DFT results

[r2SCAN] Au1 Sb1 (Cm): optical reflectivity R at 450 nm = 83 %, optical reflectivity R at 550 nm = 83 %, optical reflectivity R at 633 nm = 82 %, optical reflectivity R at 650 nm = 82 %
[r2SCAN] Ca2 Ir1 N1 Pt1 (P4/mmm): optical reflectivity R at 450 nm = 55 %, optical reflectivity R at 550 nm = 59 %, optical reflectivity R at 633 nm = 59 %, optical reflectivity R at 650 nm = 60 %